In1 Se1 in C2/m, No. 12, (100) plane strained biaxially by -1% / HSE06+D3 / calculated E_g^dir: 2.092 eV / strain-induced change in total energy: 0.842 meV per atom / average in-plane normal stress (+ tensile, − compressive): -0.465 GPa [observed: unstrained In1 Se1 (hexagonal layered): smallest direct gap 1.4 eV]
Bi1 Na2 Rb1 in Cmcm, No. 63 / TASK / calculated E_g^dir: 1.015 eV
O7 Sr3 Ti2 in Imm2, No. 44, lattice fixed to that of Ca3Ti2O7 / PBEsol / calculated E_g^dir: 2.115 eV
C2 N2 Te3 in Pnma, No. 62, (100) plane strained biaxially by +3.6% / HSEsol / calculated E_g^dir: 2.315 eV
C5H8O3S2 in P2_1/c, No. 14 / LDA / calculated E_g^dir: 2.933 eV
Ge1 O4 Sc2 in Fd-3m, No. 227, pressure: 16 GPa / BEEF-vdW / calculated E_g^dir: 2.309 eV
Li2NbVS4 in P-6m2 / HSE06 / calculated E_g^dir: 0.771 eV
chalcostibite CuSbS2 in Pnma, No. 62, -1.2% axial strain in the [010] direction / M06-2X / calculated E_g^dir: 4.351 eV [observed: unstrained CuSbS2 (Pnma): smallest direct gap 1.6 eV (300 K, optical absorption)]